Calculations on the defect pair of chlorine and off-center fluorine, each replacing one molybdenum atom, in cubic Mo (molybdenum) in Im-3m (108-site supercell, pair separation 2.53 Å, lattice-site separation 3.15 Å, no common host neighbors, F coordinated by 4 Mo) with r²SCAN yield a V_rel(pair) − ΣV_rel(isolated defects) of 1.1 Å³, a maximum displacement d_max of the host atoms of 0.09 Å, a Bader charge on Cl of -0.79 e, a minimum Cl-Mo distance of 2.43 Å, a Cl off-site displacement of 0.72 Å and a Bader charge on F of -0.79 e.
Calculations on the substitutional Si-Si pair on Ru sites in hexagonal Ru (ruthenium) in P6_3/mmc (separated by 2.92 Å, their lattice sites by 2.71 Å, 4 host atoms adjacent to both, 96-site supercell) with r²SCAN yield a V_rel(pair) − ΣV_rel(isolated defects) of 0.3 Å³, a maximum displacement d_max of the host atoms of 0.04 Å, a Bader charge on Si of 0.34 e, a minimum Si-Ru distance of 2.59 Å and a Si off-site displacement of 0.10 Å.